Calculations on a hydroxyl's O at interstitial H (charge -1; with two electrons trapped on metals) in non-crystalline In–Ga–Zn oxide with [In]:[Ga]:[Zn] = 1:1:2 with r2SCAN ΔSCF (remark: a learned potential made the glass; without the cell's charged background, about 0.2 eV higher per unit of positive charge; most sites may ionize in a larger cell; some sites aren't minima in HSE06; most sites include a lasting rearrangement of the glass; most sites are probably less stable than at charge +1) yield a core-level O 1s binding-energy shift (relative to its element's mean in the defect-free film, mean over 33 sites) of 1.05 eV, a core-level O 1s binding-energy shift (relative to its element's mean in the defect-free film, lowest of 33 sites) of 0.17 eV, a core-level O 1s binding-energy shift (relative to its element's mean in the defect-free film, highest of 33 sites) of 1.87 eV, a core-level O 1s binding-energy shift (relative to its element's mean in the defect-free film, mean over the 3 sites where it's bonded to 1 Ga and 1 Zn) of 0.91 eV and a core-level O 1s binding-energy shift (relative to its element's mean in the defect-free film, mean over the 3 sites where it's bonded to 2 In and 1 Ga) of 1.18 eV.

Calculations on Mn ad-cluster of 5 atoms on Ir(111) (most stable of the structures adsorbed flat) with r2SCAN+rVV10 yield a shortest Mn-Mn distance within the cluster of 2.80 Å, a shortest distance to a surface Ir atom of 2.51 Å, a net Bader charge on the cluster of 2.88 e, a net Hirshfeld spin moment on the cluster of 4.6 μB and an adhesion energy against the free cluster frozen in this shape (positive if bound) of 15.53 eV.

Calculations on a shorted capacitor of wurtzite AlN (0001) between Pt(111) electrodes (8 cation planes thick, fcc Pt strained to fit the film, abrupt single-domain model, with 1 N removed and 1 O added for each outermost cation at its top interface, polarized away from the top interface) with TASK on r2SCAN+rVV10 geometries (remark: not checked against measurements; an electrode reconstructed; an electrode reconstructed in the reference capacitor) yield a shift of the top interface's electron barrier from the stoichiometric interface's of -0.85 eV.

Calculations on an In atom (bonded to 5 O and 1 H; to 6 O without the defect; 2.15 Å from the defect) at an O vacancy holding one H (charge +1; as H on metal; the missing O was bonded to 4 In; nearest metals In at 2.0 Å, In at 2.2 Å, In at 2.2 Å, In at 2.3 Å and Ga at 3.3 Å) in amorphous In-Ga-Zn oxide (In:Ga:Zn = 3:2:1) with HSE06 on r2SCAN geometries (remark: such values missed their lab check, which had only other elements; a learned potential made the glass) yield a quadrupole coupling C_Q of ¹¹⁵In of 285 MHz.

With r2SCAN+rVV10//rev-vdW-DF2, we obtain for the reaction Ru(Me-amd)2(CO)* → Ru(Me-amd)(CO)* + Me-amd* on Al/Ru-terminated RuAl(110) (Me-amd: N,N'-dimethylacetamidinate) (remark: the same calculation in rev-vdW-DF2 missed its lab check; the slab's lower magnetic state isn't used) an activation barrier from the adsorbed reactant of 0.74 eV.

With r²SCAN, we obtain for the fcc Cu Σ13 (320)[001] symmetric tilt grain boundary containing Sb (solute on the Cu site 2.7 Å away from the interface plane, boundary area of 0.69 nm² per solute atom) (remark: this method missed its lab check) a segregation energy from a substitutional site in bulk Cu (negative if bound) of -0.70 eV.

Calculations on the Nb-Sc pair (Nb_Zr–Sc_Zr) in monoclinic zirconium(IV) oxide (P2_1/c) (charge +1, spin 1/2, about C1 symmetry, nucleus: Zr with 7 O at 2.04 to 2.27 Å, 2.18 Å from the atom with the most spin) with PBEsol on HSE06 geometries (remark: a lower, rearranged state exists; the isotropic part lacks core polarization) yield an axial ⁹¹Zr hyperfine coupling b (A∥ = a + 2b) of 0.22 MHz.

Calculations on the reaction AlF3* → AlF2* + F* on Al-terminated Al3Ta(110) precovered with 8.6 C per nm² (1.4 nm² cell) with harmonic transition-state theory on rev-vdW-DF2 (remark: this method missed its lab check on clean surfaces' barriers; the layer has a lower arrangement that the search missed; the surface itself rearranges; counts from the reactant's rearranged layer; the top may be too high, as its layer is in a higher form than the reactant's; may include a further rebuilding of the surface; any barrier to entering the layer is left out) yield a log10 of the reaction probability per collision from the gas (300 °C, if the layer doesn't block it) of 0.0.

With DD-RSH-CAM, we obtain for the Cl interstitial (Cl_i) in ZnMgSe2 (P-4m2) (ordered alloy) (remark: a lower state may be missing; a further charge may be stable; this method missed its lab check) a lowest stable charge of -1 e.

Calculations on Ni impurity in hafnium metal (P6_3/mmc) with PBEsol on r2SCAN geometries (remark: the same calculation in r2SCAN missed its lab check; this route is in doubt) yield an equilibrium activation energy of diffusion as an interstitial, from its most stable site of 1.07 eV.

Calculations on Pd on Ti's site in rutile TiO2 (P42/mnm) (charge +1, spin 1/2, about C1 symmetry, nucleus: Ti with 6 O at 1.80 to 2.16 Å, 2.16 Å from the atom with the most spin) with PBEsol on HSE06 geometries (remark: not checked against measurements; a lower, rearranged state exists; the sign means little, as η is near 1) yield a quadrupole coupling eQVzz/h of ⁴⁷Ti of -23.3 MHz.

With HISS, we obtain for interstitial H near the interface of Si3N4 on the polar faces of GaN (4.9 Å into the GaN from interface 2, the N face, (000-1), of GaN against Si3N4, bonded to 1 N at charge +1, bonded to 3 Ga at charge -1) (remark: one site in one model; shallow levels aren't counted) a stable charge with the Fermi level at the VBM of GaN of 1 e and a stable charge with the Fermi level at the CBM of GaN of -1 e.

Calculations on a Cl atom (bonded to Al; one of 3 alike) of intact adsorbed AlCl3 on Si0.5Ge0.5(100), with OH on each dimer's Si and H on its Ge, on alternate sides of the row (coverage 0.82 per nm²) with PBEsol ΔSCF on r2SCAN+rVV10 geometries (remark: not checked against measurements; one random arrangement of the alloy) yield a core-level Cl 2p3/2 binding-energy shift (relative to Cl bonded to Al in gaseous AlCl3) of -2.62 eV.

With LAK on r2SCAN geometries, we obtain for an O atom (bonded to 2 Ga and 1 Zn at 1.81 to 1.97 Å) in gallium zinc oxide (amorphous, 1 Ga per 1 Zn) (sample 8, generated by quenching, no defect introduced) (remark: such values missed their lab check; a learned potential made the glass) a quadrupole coupling C_Q of ¹⁷O of 4.50 MHz.

Calculations on an O atom (neighbours In at 2.07 Å (which has 6 O), In at 2.14 Å (5 O), In at 2.23 Å (6 O), In at 2.33 Å (6 O)) in indium zinc oxide (amorphous, 2 In per 1 Zn) (pristine structure from quench run 6, 1 eV line broadening, absolute energy scale set by the measured peak of ZnO) with r2SCAN with half a core hole (remark: such values missed their lab check; a learned potential made the glass) yield an onset of the O K-edge absorption (where the cross-section reaches 0.25 Mb) of 531.50 eV, a centroid of the O K-edge absorption (over 528 to 548 eV) of 538.53 eV, a peak energy of the O K-edge absorption (1st of 2 peaks) of 533.6 eV and a peak energy of the O K-edge absorption (2nd of 2 peaks) of 539.6 eV.

With RPBE, we obtain for diffusion of B along the (10-11)[1-210] symmetric tilt GB in hcp Ru (remark: the same calculation in r2SCAN missed its lab check) an energy of the substitutional B above the most stable state of B there of 0.45 eV and an energy of the interstitial B above the most stable state of B there of 0.00 eV.